Simulation summary

## beta-gallium oxide, complex formed by Ga-site Li and Ga-site In (LiGa–InGa), charge -1, spin 1/2, on the Ga site with 4 O at a mean 1.84 Å and the Ga site with 6 O at a mean 2.00 Å, about C1 symmetry, nucleus: Ga with 4 O at 1.78 to 1.88 Å, 3.23 Å from the atom with the most spin
r2SCAN on HSE06 geometries results
remark: the isotropic part lacks core polarization; in a test radical the isotropic part was over 25% off the all-electron value
⁶⁹Ga isotropic hyperfine coupling: -18.8 MHz
⁶⁹Ga anisotropic hyperfine parameter b (A∥ = a + 2b): 0.48 MHz

## gallium nitride (GaN), interstitial Mo atom ($\mathrm{Mo_{i}}$), charge +2, spin 1, about Cs symmetry, nucleus: Ga with 4 N at 1.91 to 1.99 Å, 3.87 Å from the atom with the most spin, mean of 2 alike
PBEsol on HSE06 geometries results
remark: the isotropic part lacks core polarization
⁶⁹Ga isotropic hyperfine coupling: 9.68 MHz
⁶⁹Ga anisotropic hyperfine parameter b (A∥ = a + 2b): 0.58 MHz

## gallium arsenide (GaAs), complex formed by the As vacancy and As-site C (VAs–CAs), charge +1, spin 1/2, about Cs symmetry, nucleus: Ga with 4 As at 2.45 to 2.48 Å, 4.0 Å from the atom with the most spin, mean of 2 alike
PBEsol on HSE06 geometries results
remark: this charge is never the stable one; the isotropic part lacks core polarization
⁶⁹Ga isotropic hyperfine coupling: 53.6 MHz
⁶⁹Ga anisotropic hyperfine parameter b (A∥ = a + 2b): 3.10 MHz